With r2SCAN on r2SCAN+rVV10 geometries, we obtain for Si substituting for Hf paired with an O vacancy at the 180° domain wall on (010) in polar orthorhombic (Pca2₁) HfO₂ (tetragonal mode preserved across the wall, polar layers in registry, charge state 0, defect pair at (0, 0, 0) and (0.25, -0.25, 0.25) in the nonpolar parent cell, 3-fold coordinated O site, one pair per 53 Å² of wall, wall motion with O remaining inside its cation tetrahedron) (remark: not checked against measurements; the defect partly reverses its neighbours; the wall slides freely from some places; only estimated from the clean wall's barrier) a highest overall climb for the wall to pass the defect (easier direction) of 1.208 eV and a highest overall climb for the wall to pass the defect (harder direction) of 1.468 eV.